DFT results

HSE06-D3(BJ) on r2SCAN+rVV10 geometries run on a parallel bilayer of WS2 midway between AbA BcB and AbA CaC stacking, under a vertical pressure of 1 GPa, sites lettered from the bottom, anions in capitals (remark: not checked against measurements; sensitive to the layer spacing, which this method didn't relax) finished: enthalpy relative to AbA BcB stacking = 31.04 meV per unit cell